First-principles data

[r2SCAN] hexagonal AlB (space group P-6m2, #187): total magnetic moment per atom = 0.00 μ_B/atom